Calculated properties

Crystal  Case  Functional  Remark  E_seg relative to a substitutional site in bulk Rh (negative if bound) [eV]
Sn at the Σ9 (221)[1-10] symmetric tilt grain boundary in fcc Rh  substituting for Rh 2.4 Å from the boundary plane, one solute atom per 0.87 nm²  r²SCAN  this method missed its lab check  -0.15